Calculated properties

1. baddeleyite-type hafnium oxide, W-vacancy pair (WHf–VHf), net spin 1 μB at charge -1 and 0 μB at charge -2: HISS (remark: one charge is never the lowest (negative U); such values missed their lab check) luminescence band width at 0 K for capture of an electron by the defect with charge -1 0.60 eV
2. gas-phase protolysis Pt(CH3)3Cp + CH3OH → Pt(CH3O)(CH3)3 + CpH: transition-state theory with Eckart tunneling on ωB97M-V//ωB97X-D3(BJ) (remark: this method missed its lab check on rates) log10 of the fraction of collisions leading to reaction at 100 °C (high-pressure limit) -20.3, log10 of the fraction of collisions leading to reaction at 200 °C (high-pressure limit) -16.6, log10 of the fraction of collisions leading to reaction at 300 °C (high-pressure limit) -14.7, log10 of the fraction of collisions leading to reaction at 400 °C (high-pressure limit) -13.3
3. corundum (alumina), Re substituting for Al (ReAl), charge -1, spin 1/2, about C1 symmetry, nucleus: O with 3 Al at 1.81 to 1.93 Å and 1 Re at 2.09 Å, 2.09 Å from the atom with the most spin: r2SCAN on HSE06 geometries ¹⁷O nuclear quadrupole coupling e²Qq/h 2.79 MHz, Voronoi atomic spin population ρ 0.050 electrons
4. aqueous conversion of [Zr(C6H5O3)(OH)(H2O)4]²⁺ (pentagonal bipyramidal, singlet, ligand bound by 1 carbonyl O and 1 phenolic O) to [Zr(C6H5O3)(OH)(H2O)5]²⁺ (dodecahedral, singlet, ligand bound by 1 carbonyl O and 1 phenolic O), balanced by liquid water; ligand, in any protonation state: maltolate: ωB97M-V/SMD//B3LYP-D4 with no outer waters (remark: not checked against measurements) standard ΔG at 25 °C 15.7 kJ/mol
5. gas-phase ligand exchange between WCl6 and Al(N(CH3)2)3 to form W(N(CH3)2)Cl5 and Al(N(CH3)2)2Cl: PW6B95-D3(BJ)//ωB97X-D3(BJ) (remark: not checked against measurements) enthalpy change at 298 K from the separated reactants to the singlet activated complex of step 2 of 2 -44.4 kJ/mol
6. a single Sn adatom at an A step (with a square microfacet) of Ir(111): transition-state theory on PBEsol with r2SCAN+rVV10's prefactor (remark: the same calculation in r2SCAN+rVV10 missed its lab check on barriers) per-path rate constant for hopping along the foot of the step at 25 °C 220 s⁻¹, per-path rate constant for hopping along the foot of the step at 100 °C 25000 s⁻¹, per-path rate constant for hopping along the foot of the step at 250 °C 5.4e+06 s⁻¹, per-path rate constant for hopping along the foot of the step at 400 °C 1.1e+08 s⁻¹
7. metal-insulator-metal stack (amorphous HfO2, TaN(001) electrodes, O excess of 4.8 atoms/nm²), Ta atom (bonded to 4 N at 2.10 to 2.28 Å and 1 O at 2.16 Å; 2.3 Å from the defect's centre; in the electrode's outer plane) at an N vacancy (0.3 Å outside the electrode's outer plane) in a stack: r2SCAN (remark: one small model of the interface; the stack has a lower, rebuilt form; includes a wider rearrangement of the stack; atoms move off their sites) ground-state Bader charge of Ta 1.79 e
8. Sn replacing Zn near the interface of an amorphous Al2O3 layer on amorphous InGaZn4O7, 2.7 Å into the amorphous InGaZn4O7 from interface 2, at a site bonded to 4 O: HSE06 (remark: one site in one model) total spin magnetic moment (q = +2) 0.00 Bohr magnetons, shortest bond distance from the Sn atom, to a neighbouring O, charge state +2 1.963 angstrom, IAO charge on the tin atom (q = +2) 1.62 e
9. clean AlN(10-10) surface, etch step *AlCl2 + Cl2(g) → *AlCl2-Cl + Cl (on 1 Al and 1 N), where Cl is shared with Al (Cl2 splitting its Cl-Cl bond; once the site has reacted with 2 Cl2), 0.93 nm² cell: r2SCAN+rVV10 (remark: the saddle covers only a later part of the step) Al-Cl separation at the saddle point (bond formed in the reaction) 2.69 angstrom, r‡(Cl-Cl), bond cleaved in the reaction 4.53 angstrom, lower bound for the TS imaginary mode (magnitude) 32 cm⁻¹
10. amorphous gallium-zinc oxide (1:1 Ga:Zn), Ga atom (bonded to 4 O; to 5 O without the defect; 2.63 Å from the defect) at an O vacancy (charge +2; the missing O was bonded to 2 Ga and 1 Zn; nearest metals Zn at 1.6 Å, Ga at 2.2 Å, Ga at 2.6 Å, Zn at 3.2 Å and Ga at 3.3 Å): r2SCAN (remark: not checked against measurements; a learned potential made the glass; includes a lasting rearrangement of the glass; without the cell's charged background, about 0.2 eV higher per unit of positive charge; with the core hole its sign may differ) initial-state Ga 1s core-level shift (CLS) from the mean Ga binding energy in the defect-free film 0.28 eV, Ga 1s binding energy shift in the initial-state approximation, relative to the same atom without the defect 0.48 eV
11. ruthenium in P63/mmc, no. 194, isolated 2.99 nm thick (0001) slab, 14 atomic layers, with 7.9 F atoms/nm² adsorbed in an ordered layer on the top face, 300 K, current along [11-20], by projection on atomic spheres: r2SCAN proportion of the total ballistic conductance G_bal in atomic plane 6, counting from the top 7.0 %, proportion of the total ballistic conductance G_bal in atomic plane 7, counting from the top 7.3 %, proportion of the total ballistic conductance G_bal in atomic plane 8, counting from the top 7.2 %, proportion of the total ballistic conductance G_bal in atomic plane 9, counting from the top 6.8 %, proportion of the total ballistic conductance G_bal in atomic plane 10, counting from the top 7.1 %, proportion of the total ballistic conductance G_bal in atomic plane 11, counting from the top 7.1 %
12. beta-gallium oxide, Ca-Li pair (Ca_Ga–Li_i), charge +1, spin 1/2, on the Ga site with 6 O at a mean 2.00 Å, about C1 symmetry: DD-PBE0 on HSE06 geometries summed spin population Σρ(Ca) 0.00 electrons, summed spin population Σρ(Ga) -0.01 electrons, summed spin population Σρ(Li) 0.00 electrons, summed spin population Σρ(O) 1.02 electrons
13. atomic I adsorbed on Ni/Si-terminated NiSi(111) precovered with 1.9 Me-amd per nm², 1.54 nm² cell, Me-amd: N,N'-dimethylacetamidinate: RPBE//rev-vdW-DF2 (remark: the same calculation in rev-vdW-DF2 missed its lab check on clean surfaces; the layer rearranges into a higher form than its reference, and a lower one may exist; the search may have missed a lower arrangement of the layer) adsorption energy (negative values indicate binding) -2.16 eV
14. Si(001) with an overlayer of SiO2 (model 2), added Cl atom (bonded to 1 Si at 2.04 Å; 0.5 Å into the amorphous SiO2 from the interface) at a regular Si-Si bond with added Cl (charge 0; spin moment 1 μB; 1.0 Å into the Si from the interface) in a stack: HSE06 (remark: one small model of the interface; the named bond stays whole, and another breaks) ground-state IAO charge of Cl -0.28 e
15. SiO2/GaN stack with interfaces on the polar GaN faces, Si atom (bonded to 3 O at 1.63 to 1.64 Å and 1 Si at 2.37 Å; 1.4 Å from the defect's centre; 2.6 Å into the amorphous SiO2 from the interface at the Ga face (0001) of GaN) at an O vacancy (charge 0; 2.5 Å into the amorphous SiO2 from the interface at the Ga face (0001) of GaN) in a stack: r2SCAN ΔSCF on HSE06 geometries (remark: atoms' shifts narrowly missed their lab check; one small model of the interface; the frozen core made Si's shifts 12% too large in test molecules) Si 2p BE shift (reference: mean peak position inside the amorphous SiO2, defect absent) -1.23 eV
16. 3C-SiC in F-43m, W on Si's site, charge +1, 1 unpaired electron, no free-carrier scattering, 1e20 defects/cm³: HSE06 (partly with r2SCAN force constants) + T-matrix and Boltzmann transport (remark: the same calculation in r2SCAN missed its lab check on dopants that give free carriers; leaves out scattering by the defect's spin or reorientation; from a small supercell, whose images affect the defect strongly; the force constants are rough) lattice thermal conductivity at room temperature with defect scattering from the mass difference only 181 W/(m K)
17. gaseous Fe(CO)3(PF3), name: tricarbonyl(trifluorophosphine)iron: G0W0@ωB97X-D3(BJ)//ωB97X-D3(BJ) (remark: not checked against measurements; a ground state's spin is unsure) BE of occupied level 13 (levels counted from the highest, degeneracies grouped) 16.1 eV, BE of occupied level 14 (levels counted from the highest, degeneracies grouped) 16.4 eV, BE of occupied level 15 (levels counted from the highest, degeneracies grouped) 16.7 eV, BE of occupied level 16 (levels counted from the highest, degeneracies grouped) 17.3 eV, BE of occupied level 17 (levels counted from the highest, degeneracies grouped) 18.5 eV, BE of occupied level 18 (levels counted from the highest, degeneracies grouped) 19.2 eV
18. Hf/β-Mo2N(001) (single adatom, clean surface): RPBE (remark: the same calculation in r2SCAN+rVV10 missed its lab check on metal adatoms) Ead, free-atom reference (negative for exothermic adsorption) -4.786 eV
19. phosphorus at the coincidence-lattice interface of iridium (111) with the (0001) face of β-phase Si3N4, one solute atom per 1.60 nm², matched at 25:3 surface cells, rotated by 30°, Si3N4 strained by 3.2% and 3.2%: RPBE (remark: the same calculation in r2SCAN missed its lab check; an idealized interface, with no sites tried inside the Si3N4; the fracture surfaces are metastable; includes a transfer of charge that parted faces wouldn't have) change in Griffith work of interfacial separation per solute atom (Rice-Wang, negative if embrittling), solute on the Si3N4 fracture surface 0.68 eV
20. Ge–Si oxidation by ClO⁻(aq) in SiGe modeled as the GeH(OH)2-SiH3 cluster, 3 further explicit waters, etchant at 1 mol/L, multistep oxidation: r2SCAN-D4/SMD//B3LYP-D4 (remark: this method missed its lab check; only the oxidant's O transfer was searched, and its Cl transfer may be much faster; ωB97M-V's barriers for Ge and SiGe are far above those from measured etch rates) Gibbs free energy barrier at 25 °C (largest rise from the reactants or any preceding minimum) 27.8 kJ/mol, log10 of the reaction rate per bond in 1/s from the Eyring equation at 25 °C with 1 M etchant 7.9
21. interstitial C near the interface of Al2O3 on 4H-SiC(0001), 0.6 Å into the amorphous Al2O3 from interface 2, the C face, (000-1), of 4H-SiC against Al2O3, bonded to 1 C + 1 O at charge +2, bonded to 1 Al + 1 C + 1 O at charge -4: HISS (remark: one site in one model; one charge is only metastable; includes a wider rearrangement of the stack; the same calculation in HSE06 missed its lab check) defect level (+2/0) above EV of 4H-SiC -0.16 eV, defect level (+1/0) above EV of 4H-SiC -1.27 eV
22. amorphous oxide with a metal composition of In:Ga:Zn = 5:1:6, Zn atom (neighbours O at 1.86, 1.88 and 1.94 Å; nearest metal In at 2.97 Å; 4.1 Å from the defect) at an O vacancy holding one H (charge 0; as H on metal; the missing O was bonded to 1 In, 1 Ga and 1 Zn; nearest metals Ga at 2.0 Å, In at 2.1 Å, Zn at 2.5 Å, Zn at 3.3 Å and Zn at 3.7 Å): r2SCAN (remark: not checked against measurements; a learned potential made the glass; it may ionize in a larger cell; the isotropic part lacks core polarization; this form is never the stable one in HSE06) a_iso(⁶⁷Zn) 13.4 MHz, smallest-magnitude principal value of the ⁶⁷Zn hyperfine tensor 7.4 MHz, ⁶⁷Zn hyperfine principal value (intermediate in magnitude) 9.4 MHz, zinc-67 principal hyperfine parameter A of largest magnitude 23.3 MHz
23. amorphous oxide with a metal composition of In:Ga:Zn = 4:1:1, O atom (bonded to 1 In and 2 Ga; 3.21 Å from the defect) at an O vacancy (charge 0; the missing O was bonded to 2 In and 1 Ga; nearest metals In at 1.3 Å, In at 1.9 Å, Ga at 2.6 Å, Zn at 3.1 Å and In at 3.9 Å): r2SCAN (remark: not checked against measurements; a learned potential made the glass; with the core hole its sign may differ) initial-state O 1s core-level shift (CLS) from the mean O binding energy in the defect-free film 0.06 eV, O 1s binding energy shift in the initial-state approximation, relative to the same atom without the defect 0.00 eV
24. gallium phosphide, Si-Te pair (SiGa–TeP), charge +1, spin 1/2, about C3v symmetry, nucleus: Te with 3 Ga at 2.64 Å and 1 Si at 2.87 Å, part of the defect, 2.87 Å from the atom with the most spin: DD-PBE0 on HSE06 geometries (remark: this charge is never the stable one) Voronoi atomic spin population ρ 0.034 electrons
25. bare Re(0001), ordered monolayer of the phosphonic acid C10H6F17O3P (R-PO(OH)2 → RPO3H* + ½ H2, R = 1H,1H,2H,2H-perfluorodecyl), 3.05 molecules per nm², 1 per cell: optB88-vdW on rev-vdW-DF2 geometries (remark: not checked against measurements) grafting energy per molecule from the vapour onto the ungrafted surface (favourable when negative) -3.32 eV
26. niobium in Im-3m, no. 229, Cl interstitial defect (Cl_i), most stable site, Cl next to 6 Nb, Cl taken from HCl with release of H2: r2SCAN (remark: not checked against measurements) solution energy without ZPE correction 1.62 eV, dissolution energy including zero-point vibrational energy 1.64 eV
27. amorphous oxide with a metal composition of In:Ga:Zn = 1:4:1, O atom (bonded to 1 In and 2 Ga; 3.48 Å from the defect) at an O vacancy holding one H (charge +1; as H on metal; the missing O was bonded to 1 In and 2 Ga; nearest metals Ga at 2.0 Å, In at 2.1 Å, Ga at 2.2 Å, Ga at 3.1 Å and In at 3.6 Å): LAK on r2SCAN geometries (remark: such values missed their lab check; a learned potential made the glass) ¹⁷O quadrupolar coupling constant C_Q 4.87 MHz
28. rock-salt PbSe in Fm-3m, Si on Pb's site: r2SCAN+rVV10 Q_Bader(Si), q = +2 2.18 e, Q_Bader(Si), q = 0 0.85 e
29. NO adsorbed on the (100) facet of NiAl with Al as the terminating layer: rev-vdW-DF2 (remark: this method missed its lab check) adsorption energy (negative values indicate binding) -3.98 eV, reaction energy to form it from the gases NH3, H2O and H2 0.24 eV
30. amorphous indium-zinc oxide (1:3 In:Zn), O atom (bonded to 1 In and 3 Zn; 3.73 Å from the defect) at an O vacancy with one H 2.5 Å away (charge -1; as H on metal; the missing O was bonded to 1 In and 3 Zn; the metals nearest to the vacant site are Zn at 1.5 Å, Zn at 1.7 Å, In at 2.1 Å, Zn at 2.1 Å and Zn at 3.1 Å): LAK on r2SCAN geometries (remark: such values missed their lab check; a learned potential made the glass; it may ionize in a larger cell; metals trap two of the electrons, and in HSE06 such forms are almost never as stable as charge +1) ¹⁷O quadrupolar coupling constant C_Q 3.04 MHz
31. silicon, Au-Li pair (Au_Si–Li_i), charge +1, spin 3/2, about C3v symmetry, nucleus: Si with 4 Si at 2.34 to 2.35 Å, 6.08 Å from the atom with the most spin, mean of 3 alike: r2SCAN on HSE06 geometries (remark: the ground state is unsure; the isotropic part lacks core polarization) ²⁹Si isotropic hyperfine coupling constant -5.13 MHz, anisotropic ²⁹Si hyperfine constant b (A∥ = a + 2b) -1.48 MHz
32. platinum dialuminide in Fm-3m, no. 225, P interstitial defect (P_i), most stable site, P takes a site of Pt and pushes that atom out, P next to 8 Al, host Pt displaced off the lattice sites, P taken from PH3 with release of H2: PBEsol on rescaled r2SCAN geometries (remark: not checked against measurements; the lowest interstitial has a host atom off its site, which may take a high barrier to reach; in the undisturbed crystal it would dissolve less, bind to vacancies much more strongly and perhaps move faster) solution energy without ZPE correction -0.22 eV, ΔE_sol (with r2SCAN ZPE correction) -0.41 eV